First-principles data

[PET-OMAD-S (machine-learned potential)] L10 PdPt in P4/mmm, neutral Pd vacancy defect (v(Pd)), under -0.75% of biaxial strain in the (001) plane, 32-atom cell, Pt-rich: formation energy E_f = 1.29 eV